Simulation summary

## alpha-quartz SiO2 (space group P3221), As on Si's site next to Ga on Si's site, charge -1, spin 1/2, about C1 symmetry, nucleus: As with 4 O at 1.69 to 1.88 Å, part of the defect and with the most spin
r2SCAN on HSE06 geometries results
remark: this charge is never the stable one
⁷⁵As nuclear quadrupole coupling constant: -127 MHz
spin density integrated over the atom's Voronoi cell: 0.374 electrons

## Σ5(670)/(92̄0)[001] asymmetric tilt GB in fcc Rh
RPBE results
remark: not checked against measurements
ideal work of separation: 3.04 J/m²

## fluorite CoSi₂ Σ3 (112)[11̄0] symmetric tilt grain boundary with Ti replacing Co, 0.96 solute atoms per nm²
RPBE results
remark: not checked against measurements
segregation energy at the most favorable site relative to the corresponding bulk CoSi₂ site, negative if segregating: -0.52 eV

## short-circuited Co(0001)/wurtzite Al₀.₈₆Sc₀.₁₄N(0001)/Co(0001) capacitor, 8 cation planes thick, ordered alloy with zigzag chains of the rarer cation, hcp Co strained to fit the film, abrupt single-domain model
RPBE on r2SCAN+rVV10 geometries results
remark: the same calculation in r2SCAN+rVV10 missed its lab check; an electrode reconstructed; includes any change in the interface's bonding
electron barrier change ΔΦn upon polarization switching (away from the electrode minus toward it): -0.22 eV

## polar orthorhombic (Pca21) HfO2 with Y on 3.12% of the cation sites and F on 1.56% of the anion sites, stress-free, one quasi-random Hf31YO63F cell
r2SCAN+rVV10 results
remark: not checked against measurements
polycrystalline bulk modulus in the Hill approximation: 226 GPa
shear modulus (Voigt–Reuss–Hill average): 119 GPa

## amorphous In-Zn oxide (In:Zn = 2:1), Zn atom (bonded to 4 O; to 5 O without the defect; 2.64 Å from the defect) at an O vacancy (charge 0; the missing O was bonded to 3 In and 1 Zn; nearest metals In at 1.2 Å, In at 2.2 Å, In at 2.4 Å, Zn at 2.6 Å and In at 3.6 Å)
DFT (r2SCAN) results
remark: not checked against measurements; a learned potential made the glass; it may ionize in a larger cell; with the core hole its sign may differ
Zn 1s BE shift (initial state only) vs. mean Zn BE of the defect-free film: -0.01 eV
change in the atom's initial-state Zn 1s binding energy on introducing the defect: 0.24 eV

## beta-Ga₂O₃ (space group #12), Ge–Ca defect pair (GeGa–CaGa), charge 0, on the Ga site with 6 O at 1.94 to 2.07 Å and the Ga site with 4 O at 1.84 to 1.87 Å, atom: O with 1 Ge at 1.73 Å, 1 Ga at 1.84 Å and 1 Ca at 2.21 Å, 1.7 Å from the defect
HSE06 ΔSCF on r2SCAN geometries results
remark: such values missed their lab check
O 1s core-level shift relative to the same site in the perfect crystal: 0.31 eV
O 1s core-level shift with respect to the site-averaged pristine bulk value: 0.44 eV

## reaction IrCp(CO)2* → Ir(CO)2* + (Cp)* on Ir(211) precovered with 5.5 H per nm², 1.82 nm² cell
rev-vdW-DF2 results
remark: this method missed its lab check on clean surfaces' barriers; an adsorbate's ring lies on the surface, and has nearly left its metal; the saddle is mainly another motion than the bond's breaking
activation energy from the adsorbed reactant: 0.17 eV

## K/Ta co-doped perovskite CaTiO₃ (2 K_Ca + 2 Ta_Ti per 8 f.u.), one quasi-random cell, stress-free
DFT-PBEsol results
remark: not checked against measurements; the perovskite cell's tilts and polarity may come from its cation order
ΔEf w.r.t. 0.75 CaTiO₃ + 0.25 KTaO₃ (both perovskite): 110.0 meV per formula unit

## hexagonal La2O3 (space group P-3m1), Si on La's site, charge 0, spin 1/2, about Cs symmetry, nucleus: La with 7 O at 2.37 to 2.84 Å, 3.92 Å from the atom with the most spin
r2SCAN on HSE06 geometries results
remark: hardly checked against measurements for such a metal; this charge is never the stable one; probably depends on the cell's size; the orbital term is left out, and may be large; the isotropic part lacks core polarization
isotropic hyperfine constant a_iso of ¹³⁹La: -8.89 MHz
lanthanum-139 axial hyperfine parameter b (with A∥ = a + 2b): 2.92 MHz

## reaction Ni(dmap)2* → Ni(dmap)* + dmap* on Ni/Si-terminated NiSi(111) precovered with 1.3 dmap per nm², 1.54 nm² cell, dmap: 1-dimethylamino-2-propoxide
rev-vdW-DF2 results
remark: this method missed its lab check on clean surfaces' barriers; an earlier saddle may be higher
activation energy from the adsorbed reactant: 0.43 eV
ETS − E(gas-phase reactant): -3.85 eV
transition-state energy relative to that on the clean surface, both referenced to the gas phase: 0.59 eV

## bare GaN(10-10), Cl atom (in Cl4Si2; bonded to Si, and to Ga of the surface; one of 2 alike) of reacted Si2Cl6 (split into Cl4Si2 (on Ga and N) and 2 × Cl (on Ga)), coverage 1.01 per nm²
HSE06 ΔSCF on r2SCAN+rVV10 geometries results
remark: its lab check passed, but had no case like this; other products may be lower
Cl 2p3/2 core ionization energy (relative to the vacuum level of the surface with no adsorbate, calibrated using one experimental peak): 205.24 eV